Calculated properties

At the rev-vdW-DF2//r²SCAN+rVV10 level, the removal of one surface atom as InF3(g) on rearranged OH-terminated amorphous InGaZnO4 after adsorption of 6.9 HF/nm² (1.16 nm² cell) (remark: not checked against measurements; a rebuilt layer, which a real surface needn't reach; an upper bound; one patch of a glass that a learned potential made) shows a lowest removal energy found among the sites, with any ligands supplied by the surface of 4.63 eV.